First-principles data

Ni₃Pt₄Al (I4/mmm, tetragonal) | r2SCAN+SOC | Pt orbital magnetic moment (spin quantization axis along c): 0.055 μB | Al orbital magnetic moment (spin quantization axis along c): 0.001 μB | orbital moment of Pt for a-axis magnetisation: 0.064 μB | orbital moment of Al for a-axis magnetisation: -0.004 μB
Ni₅Pd (Pmmn, orthorhombic) | r2SCAN+SOC | orbital moment of Pd for a-axis magnetisation: 0.025 μB | Pd orbital magnetic moment (spin quantization axis along c): 0.025 μB
4H-Ge (P63/mmc), holes | HSE06+SOC | maximum power factor divided by relaxation time at 300 K: 3.5 ×10¹⁰ W/(m K² s) | maximum power factor divided by relaxation time at 600 K: 12 ×10¹⁰ W/(m K² s) | maximum power factor divided by relaxation time at 900 K: 25 ×10¹⁰ W/(m K² s)
Fe2CoCuN (P4/mmm) | r2SCAN+SOC | Cu orbital magnetic moment (spin quantization axis along c): 0.011 μB | orbital moment of Fe for a-axis magnetisation: 0.066 μB
Ti₃FeAs₂ (P4̄m2, tetragonal) | r2SCAN+SOC | MAE per unit volume: 0.0099 MJ/m³ | magneto-crystalline anisotropy energy E_MCA: 0.0056 meV per magnetic atom
Rb₃Hg₂Cl₇ (I4/mmm, tetragonal) | r2SCAN+rVV10 | principal EFG component Vzz at the Hg site: -6.70 ×10²¹ V/m² | mercury electric field gradient (EFG) asymmetry parameter: 0.00 | Hg quadrupolar coupling magnitude: 62.7 MHz | highest ν_NQR(Hg): 31.3 MHz
glassy Fe₀.₆₁Co₀.₁₆Si₀.₁₁B₀.₁₂ | r²SCAN (remark: a learned potential made the glass) | E: 146.025 GPa
Ir₅In₂B₄ (Cm, monoclinic) | r²SCAN | 46 component of the elastic stiffness tensor in Voigt notation: 0.0 GPa